Simulation summary

r²SCAN+rVV10 on rev-vdW-DF2 geometries run on bare GaN(10-10), ordered monolayer of C6H6O (R-OH → RO* + H*, R = phenyl, H* on a surface anion), 4.06 molecules per nm², 2 per cell (remark: this kind of calculation missed its lab check; such changes were mostly too negative) finished: ΔΦ (vacuum level shift, no band bending) = -0.35 eV